DFT results

The (101) facet of Cs$_2$TcBr$_4$I$_2$ in I4/mmm (12.4-Å-thick slab) was studied in HSE06, where its work function equals 5.52 eV.
Within HSE06, the (010) facet of Ti$_6$TaIn$_5$ in Cmmm (19.7-Å-thick slab) is found to have a work function of 4.37 eV.
Within optB88-vdW, the (010) surface of WP2 in C2/m (4.7 Å film) is found to have a work function of 5.24 eV.
Within WC, the (110) facet of Ta$_5$VMo$_4$ in P4/mmm (4.5-Å-thick slab) is found to have a work function of 4.27 eV.
The (11$\bar{2}$0) facet of PbSnSe$_2$ in R$\bar{3}$m (10.6-Å-thick slab) was studied in HSE06, where its work function equals 4.20 eV.
Within HSE06, Al substituting for As in a sheet of Co$_2$AsTe$_2$ (1 out of 7) (remark: doubtful) is found to have a work function of 5.23 eV.
Within MGGAC, the (010) facet of Au$_2$GaSn$_2$ in Cmc2$_1$ (19.4-Å-thick slab) is found to have a work function of 4.57 eV.
The (110) facet of RuPtNiAl$_3$ in P4mm (6.4-Å-thick slab) was studied in r²SCAN, where its work function equals 4.86 eV.
The (11$\bar{2}$0) facet of Ba$_2$PtAl in R3m (4.4-Å-thick slab) was studied in HSE06, where its work function equals 2.43 eV.
Within r²SCAN+rVV10, the (110) facet of L21 MgNi$_2$Sb (6.5-Å-thick slab) is found to have a work function of 4.30 eV.
Within r²SCAN, a (101)-oriented film of FeAu$_4$ (thickness ≈ 8 Å, indexed as {551} in the underlying cubic cell, Cu substituted for the outermost Au) is found to have a work function of 4.76 eV.
Within r²SCAN, the (11-20) surface of YZrP2 in R-3m (13.3 Å film) is found to have a work function of 3.54 eV.
The (10$\bar{1}$0) facet of Sn$_2$GeSi in P$\bar{3}$m1 (H-passivated thin film, t = 14.6 Å) was studied in LDA, where its work function equals 4.25 eV.
Within r²SCAN, the (010) surface of Mg6Pd5Sn in Immm (10.0 Å film) is found to have a work function of 3.33 eV.
Within r²SCAN, the (100) facet of HfWO$_4$ in Cmmm (6.8-Å-thick slab) is found to have a work function of 4.31 eV.
The (110) facet of Ti$_4$NiZn in P4/mmm (8.4-Å-thick slab) was studied in r²SCAN, where its work function equals 3.99 eV.
Within r²SCAN, the (010) surface of ScPt2Si in Cmcm (14.6 Å film) is found to have a work function of 3.63 eV.
Within r²SCAN, the (001) surface of YNi2Zn in Pmma (6.5 Å film) is found to have a work function of 3.52 eV.
The (111) facet of Mg$_6$Ga$_2$N in Fm$\bar{3}$m (9.9-Å-thick slab) was studied in r²SCAN+D3(BJ)+SOC, where its work function equals 3.78 eV.
Within r²SCAN+rVV10, the (11$\bar{2}$0) facet of CsInVCl$_6$ in P312 (9.8-Å-thick slab) (remark: not the ground state; doubtful: the cell's symmetry or starting geometry may have kept it from a lower structure) is found to have a work function of 4.93 eV.
The (11-20) surface of Ti2GaC in R3m (7.6 Å film) was studied in r²SCAN, where its work function equals 2.95 eV.
Within r²SCAN+D3(BJ)-ATM, the (10-10) surface of CaCu2Al in P63/mmc (3.6 Å film) (remark: doubtful) is found to have a work function of 3.03 eV.
Within HSE06, a (010) film of La3In2 (about 7 Å thick) (remark: doubtful: this k-mesh is coarse for a metal) is found to have a work function of 3.97 eV.
Within LDA, the (110) facet of Ta$_5$Mo$_4$ in I4/mmm (20.4-Å-thick slab) is found to have a work function of 4.51 eV.